Simulation summary

DFT (PBEsol) predicts that YScAl4 (space group F-43m) has a bulk modulus K of 88 GPa.